Calculated properties

With r²SCAN+U, we obtain for double perovskite Ca2CrSbO6 an elastic stiffness constant C46 of -0.1 GPa. Calculations on C8H6Cl2CuN2 in C2/m with r²SCAN+rVV10 yield an elastic stiffness constant C46 of 3.2 GPa. With r²SCAN+rVV10, we obtain for La4PSe3 in I4/mmm an elastic stiffness constant C11 of 189 GPa, an elastic stiffness constant C12 of 21.6 GPa, an elastic stiffness constant C13 of 21.5 GPa, an elastic stiffness constant C33 of 185 GPa, an elastic stiffness constant C44 of 24.3 GPa and an elastic stiffness constant C66 of 25.0 GPa. Calculations on double perovskite NaGdMgWO6 with r2SCAN yield an elastic stiffness constant C44 of 80.2 GPa, an elastic stiffness constant C55 of 79.0 GPa, an elastic stiffness constant C66 of 78.8 GPa, an elastic stiffness constant C15 of 4.1 GPa, an elastic stiffness constant C25 of -1.2 GPa and an elastic stiffness constant C35 of 6.5 GPa.